Computed values

Compound & Symmetry & Case & lab value & Theory & Remark & Surface energy γ [J m-2] \\
\hline
NiHfAs2 & P4/nmm & (100) surface, 3.8 Å film & - & DFT (LDA) & - & 1.4 \\
monoclinic Ge$_{3}$Se$_{4}$ & C2/m, monoclinic & (010) surface, 5.6 Å film & - & r²SCAN+SOC & doubtful: it includes the strain energy of another functional's geometry & 0.4 \\
monoclinic bismuth oxyselenide & C2/c, monoclinic & (100) surface, 8.3 Å film & - & DFT-HSE06 & - & 0.1 \\
triclinic LiC$_{2}$HO$_{2}$ & P-1, triclinic & (010) surface, 9.4 Å film & - & r²SCAN+rVV10 & doubtful: it includes the strain energy of another functional's geometry & 0.4 \\
CaSn2Te3 & Immm & (001) surface, 13.4 Å film & - & DFT-PBEsol & - & 0.5 \\
tetragonal Pt$_{8}$Pd & I4/mmm, tetragonal & (110) surface, 11.7 Å film & - & DFT-PBEsol & - & 2.2 \\
CsYbS2 & R-3m & (11-20) surface, 5.9 Å film & - & DFT-r2SCAN & - & 0.7 \\
cubic Cs$_{2}$BiF$_{6}$ & Fm-3m, cubic & (111) surface, 5.4 Å film & - & HSEsol & doubtful: it includes the strain energy of another functional's geometry & 0.1 \\
rhombohedral Li$_{4}$SrBi$_{2}$ & R-3m, rhombohedral & (10-10) surface, 6.9 Å film & - & DFT (LDA) & doubtful: it includes the strain energy of another functional's geometry & 0.8 \\
hexagonal BaPdP & P-6m2, hexagonal & (11-20) surface, 10.4 Å film & - & DFT (LDA) & doubtful: it includes the strain energy of another functional's geometry & 1.0 \\
BeCuGaSe3 & Cm & (010) surface, 5.7 Å film & - & DFT-HSE06 & - & 0.4 \\
monoclinic ordered Cs$_{0.2}$Rb$_{0.8}$F & C2/m, monoclinic & (100) surface, 17.4 Å film & - & DFT-HSE06 & - & 0.4 \\
rhombohedral aluminum & R-3m, rhombohedral & (10-10) surface, 10.7 Å film & Al (Fm-3m): mean surface energy 1.08 J/m² (solid at melting point) & SCAN+rVV10 & doubtful: it includes the strain energy of another functional's geometry & 1.2 \\
Pt5Ni4 & C2/m & (001) surface, 22.7 Å film & - & DFT-PBEsol & - & 2.3 \\
hexagonal TaNiGa & P-62m, hexagonal & (10-10) surface, 21.7 Å film & - & DFT-PBEsol & - & 2.8 \\
tetragonal ZrTiSn & P4/nmm, tetragonal & (001) surface, 7.7 Å film & - & DFT-PBEsol & - & 1.4 \\
hexagonal Mg$_{3}$Ir$_{2}$PtIn$_{3}$ & P-62m, hexagonal & (10-10) surface, 19.7 Å film & - & DFT-HSE06 & doubtful: it includes the strain energy of another functional's geometry & 1.2 \\
orthorhombic Fe$_{2}$Pd$_{6}$Cu & Fmmm, orthorhombic & (100) surface, 3.9 Å film & - & DFT-r2SCAN & - & 1.8 \\
hexagonal LaZnSi & P6$_{3}$/mmc, hexagonal & (11-20) surface, 8.3 Å film & - & DFT (LDA) & doubtful: it includes the strain energy of another functional's geometry & 1.5 \\
tetragonal Ba$_{2}$Sr$_{2}$P$_{2}$O & I4/mmm, tetragonal & (100) surface, 7.2 Å film & - & DFT-HSE06 & doubtful: it includes the strain energy of another functional's geometry & 0.9 \\
CdTiTeO6 & P312 & (11-20) surface, 7.7 Å film & - & DFT-r2SCAN & - & 1.3 \\
monoclinic Sc$_{3}$SiTe$_{2}$ & C2/m, monoclinic & (010) surface, 6.0 Å film & - & PET-OMat-S (machine-learned potential) & - & 1.3 \\
monoclinic CdZn$_{3}$S$_{3}$Se & Cm, monoclinic & (010) surface, 3.9 Å film & - & PET-OMat-S (machine-learned potential) & - & 0.3 \\
SrAgIn & P-62m & (10-10) surface, 6.7 Å film & - & HISS & doubtful: it includes the strain energy of another functional's geometry & 0.7 \\
Zr2Ta2Rh & I4/mmm & (101) surface, 9.7 Å film & - & PET-OMAD-S (machine-learned potential) & - & 2.2 \\
PbVAsO6 & P312 & (11-20) surface, 10.0 Å film & - & HISS+SOC & doubtful: it includes the strain energy of another functional's geometry & 0.2 \\
Pd2AgSn2 & P-3m1 & (10-10) surface, 11.8 Å film & - & DFT-r2SCAN & - & 1.2 \\
tetragonal V$_{4}$WIr$_{5}$ & P4/mmm, tetragonal & (110) surface, 3.9 Å film & - & DFT-r2SCAN & - & 3.2 \\
GePbC & P-3m1 & (11-20) surface, 7.7 Å film & - & DFT-PBEsol & - & 0.9 \\
orthorhombic Ba$_{6}$Mg$_{5}$Ag & Cmmm, orthorhombic & (100) surface, 9.0 Å film & - & HISS & doubtful: it includes the strain energy of another functional's geometry & 0.4 \\
tetragonal TiIr$_{2}$In & P4/mmm, tetragonal & (110) surface, 10.5 Å film & - & optB86b-vdW & doubtful: it includes the strain energy of another functional's geometry & 2.0 \\
tetragonal Ti$_{5}$WMn$_{4}$ & P4/mmm, tetragonal & (110) surface, 8.4 Å film & - & DFT-r2SCAN & doubtful & 1.8 \\